First-principles data

formula; space group; theory; calculated E_g (direct) [eV]
Hg3Te2F2; I213; WC; 1.337